Computed values

ZrSnO4 (I-4m2), (100) surface, 4.0 Å film by r2SCAN → ionization energy 8.02 eV
NdCoSb2 (No. 129), (1 0 0) slab, 4.3 Å thick layer by vdW-DF2 (remark: doubtful: the cells may be in different spin or electronic states, so their differences needn't come from the stated change) → spin polarisation near the Fermi level 70.87 %